Calculated properties

Calculations on Pt3Zn3Bi2 (space group Pmm2, no. 25) with r2SCAN (remark: doubtful: it includes the strain energy of another functional's geometry) yield a ΔEf of -0.1 eV per atom. Calculations on PbGe2C3 (space group P3m1, no. 156) with PBE yield a calculated Eg^dir of 0.979 eV.